First-principles data

r²SCAN+U+rVV10 run on LiCuCl4 (P2_1/c) finished: rigidity modulus = 11 GPa, elastic modulus (E) = 29 GPa
r²SCAN+U run on Mn2PtO6 (Pbcn) finished: rigidity modulus = 129 GPa, elastic modulus (E) = 327 GPa
r²SCAN+rVV10 run on Ca2AgBiTe4 (Cmmm) finished: rigidity modulus = 22 GPa, elastic modulus (E) = 56 GPa
DFT-r2SCAN run on BePt4S5 (P42/m) finished: rigidity modulus = 32 GPa, elastic modulus (E) = 89 GPa